Calculated properties

Task: estimate the GGA-PBEsol result for Ge at the Σ13 (320)[001] symmetric tilt grain boundary in fcc Cu (one solute atom per 0.69 nm²) (remark: the same calculation in r2SCAN missed its lab check).
Answer: segregation energy at the most stable site, relative to a substitutional site in bulk Cu (negative = favorable segregation) -0.25 eV